Computed values

NbMnCo4 (F-43m), (111) surface, slab: large
functional: RPBE
adsorption energy of C by RPBE: 1.66 eV
adsorption energy of O by RPBE: -1.31 eV
adsorption energy of C less that of O by RPBE: 2.968 eV

orthorhombic NiMnSi (101), slab: large
functional: RPBE
adsorption energy of C by RPBE: 2.40 eV
adsorption energy of O by RPBE: -0.22 eV
adsorption energy of C less that of O by RPBE: 2.625 eV

SrCu4In2 (I4/mcm)
functional: RPBE
remark: +2.77 eV on another face
adsorption energy of C by RPBE: 3.60 eV

GaCd2CuSe4 (102) (#121)
functional: RPBE
remark: relaxed again to a volume 9% larger than its try's
adsorption energy of C by RPBE: 4.54 eV

Sc16O15 (R-3m), (10-14) surface
functional: RPBE
adsorption energy of C by RPBE: -0.67 eV

Bi2SnZn (#122)
functional: RPBE
remark: relaxed again to a volume 10% larger than its try's
adsorption energy of C by RPBE: 4.07 eV

tetragonal Cu2S (102)
functional: RPBE
adsorption energy of C by RPBE: 3.83 eV

Fe2ZrSi2 (001) (#139)
functional: RPBE
remark: relaxed again to a c axis 11% shorter than its try's
adsorption energy of C by RPBE: 2.17 eV

CuGeAsTe (112) (#24)
functional: RPBE
remark: relaxed again to a volume 9% larger than its try's
adsorption energy of C by RPBE: 3.29 eV

Pt4NaSi4 (100) (#97)
functional: RPBE
adsorption energy of C by RPBE: 2.668 eV
adsorption energy of CH3 by RPBE: -0.06 eV
adsorption energy of C less that of CH3 by RPBE: 2.72 eV

LiErTe2 (P-421m), (110) surface
functional: RPBE
adsorption energy of C by RPBE: 4.96 eV

Ni4DyAs3 (102) (#123)
functional: RPBE
adsorption energy of C by RPBE: 2.93 eV

Nb3O (#167)
functional: RPBE
adsorption energy of C by RPBE: 0.04 eV

PdNbSi (210) (#62)
functional: RPBE
adsorption energy of C by RPBE: 1.99 eV

cubic NiP2 (100) (#205)
functional: RPBE
adsorption energy of C by RPBE: 3.371 eV

Sn2PdY (010) (#63)
functional: RPBE
adsorption energy of C by RPBE: 3.598 eV
adsorption energy of CH3 by RPBE: 1.21 eV
adsorption energy of C less that of CH3 by RPBE: 2.39 eV

Ga3PdNd (001) (#119)
functional: RPBE
adsorption energy of C by RPBE: 2.80 eV

InCu2Ca (0001) (#194)
functional: RPBE
adsorption energy of C by RPBE: 3.24 eV

AlBa3Sb3 (001) (#64)
functional: RPBE
adsorption energy of C by RPBE: 4.35 eV

Ta2TiB2 (201) (#127)
functional: RPBE
adsorption energy of C by RPBE: 0.93 eV

Rh8ScHoB8 (001) (#115)
functional: RPBE
adsorption energy of C by RPBE: 2.30 eV

Pt2Ni3 (01-1) (#2)
functional: RPBE
adsorption energy of C by RPBE: 2.25 eV

Fe6Ga5 (C2/m), (40-3) surface, slab: large
functional: RPBE
adsorption energy of C by RPBE: 1.74 eV
adsorption energy of O by RPBE: -0.56 eV
adsorption energy of C less that of O by RPBE: 2.296 eV

AlFeHo (011) (#38)
functional: RPBE
adsorption energy of C by RPBE: 1.01 eV

RhNi2B (010) (#62), slab: large
functional: RPBE
adsorption energy of C by RPBE: 2.05 eV
adsorption energy of O by RPBE: -0.38 eV
adsorption energy of C less that of O by RPBE: 2.435 eV

ZnRh2Si (110) (#225), slab: large
functional: RPBE
adsorption energy of C by RPBE: 2.855 eV

A15 Mo3Sn (Pm-3n), (110) surface
functional: RPBE
adsorption energy of C by RPBE: 1.13 eV
adsorption energy of O by RPBE: -0.94 eV
adsorption energy of C less that of O by RPBE: 2.07 eV

MgTi4N5 (Immm), (010) surface
functional: RPBE
adsorption energy of C by RPBE: 3.57 eV

Cd5TeS4 (100) (#119)
functional: RPBE
remark: relaxed again to a volume 9% larger than its try's
adsorption energy of C by RPBE: 5.02 eV